First-principles data

At the PBEsol+DMFT level, Ag2V3S6Se (P31m) shows a largest lasting moment of a d shell in the paramagnet of 0.355 μB and a largest instantaneous moment of a d shell of 1.832 μB. According to BEEF-vdW, the point defect Pb_Al in LaPt3Al2 (P6/mmm) (substitution level 1/12) has a density of states within about 0.4 eV of the Fermi level of 0.422 states/eV per atom.